tetragonal I3 O1 W1 [P4_2/mnm, tetragonal] | r2SCAN+U+rVV10 | average Bader charge of W 2.02 e | average Bader charge of O -1.14 e | average Bader charge of I -0.29 e
Rb3Tl2AgCl6 [C2/m] | r2SCAN+rVV10 | average Bader charge of Rb 0.85 e | average Bader charge of Tl 0.71 e | average Bader charge of Ag 0.63 e | average Bader charge of Cl -0.77 e
antipolar orthorhombic HfO2 | r2SCAN | average Bader charge of Hf 2.74 e | average Bader charge of O -1.37 e
CaCo2O4 [Pnma] | r2SCAN+U | average Bader charge of Ca 1.55 e | average Bader charge of Co 1.48 e | average Bader charge of O -1.13 e
monoclinic CsCrUO6(OH)·H2O [P2_1/c, monoclinic] | r2SCAN | average Bader charge of Cs 0.93 e | average Bader charge of Cr 2.21 e | average Bader charge of U 3.10 e | average Bader charge of O -1.01 e | average Bader charge of H 0.61 e
hexagonal Al3 Cu1 V2 [P6_3/mmc, hexagonal] | r2SCAN | average Bader charge of V 0.59 e | average Bader charge of Cu -2.71 e
tetragonal Bi2 Ca2 S1 Sc2 [I4/mmm, tetragonal] | r2SCAN+rVV10 | average Bader charge of Ca 1.40 e | average Bader charge of Sc 1.44 e | average Bader charge of Bi -1.94 e | average Bader charge of S -1.81 e
cubic Ag1 Fr2 I6 Sb1 [Fm-3m, cubic] | r2SCAN+rVV10 | average Bader charge of Fr 0.85 e | average Bader charge of Ag 0.40 e | average Bader charge of Sb 1.01 e | average Bader charge of I -0.52 e
monoclinic Bi1 Ga1 In2 [P2_1/m, monoclinic] | r2SCAN+rVV10 | average Bader charge of In 0.09 e | average Bader charge of Ga -0.08 e | average Bader charge of Bi -0.10 e
Ga2Al [Cmmm] | r2SCAN | average Bader charge of Ga -0.31 e | average Bader charge of Al 0.62 e
xilingolite (Pb3Bi2S6) | r2SCAN+rVV10 | average Bader charge of Pb 1.07 e | average Bader charge of Bi 1.34 e | average Bader charge of S -0.98 e
RhAuZn2 [P4/mmm] | r2SCAN | average Bader charge of Rh -0.50 e | average Bader charge of Au -0.59 e | average Bader charge of Zn 0.54 e